Calculated properties

| compound | symmetry | system | theory | result |
|---|---|---|---|---|
| Sc5IrZn4 | P4/mmm | - | r²SCAN | density of states within about 0.2 eV of the Fermi level 0.685 states/eV per atom |
| Ag3In | P63/mmc | (0001) surface, 9.5 Å film | LDA | density of states within about 0.2 eV of the Fermi level 0.382 states/eV per atom |
| silver nickel oxide (001) | #15 | film thickness 9.9 Å | LDA | density of states within about 0.2 eV of the Fermi level 0.463 states/eV per atom; spin polarisation near the Fermi level 20.46 %; largest spin moment on one atom 0.664 μB |
| AlTi8 | #139 | - | HSE03 | density of states within about 0.2 eV of the Fermi level 0.816 states/eV per atom |